[r²SCAN] Mg4Zn4S7Se [P3m1]: static εr = 7.6
[GGA-PBEsol] ordered BaGaTa0.5Nb0.5O5 [#2], +1.2% (001) biaxial strain: static εr = 28.2
[r²SCAN] ordered Ba0.5Sr0.5Al2O4 [#162]: static εr = 10.4
[r²SCAN] Cs4TlCl5 [#79], -2.4% uniaxial strain parallel to [100]: static εr = 7.8
[GGA-PBEsol] CaRhO6Br [#149] (remark: doubtful): static εr = 20.6
[r²SCAN] MgZn3S2Se2 [R3m], -1% uniaxial strain along [0001]: static εr = 8.4
[SOGGA] CsHF [#12], pressure: 4.5 GPa: static εr = 5.9
[GGA-PBEsol] calcium hexafluoroplumbate [#225]: static εr = 5.5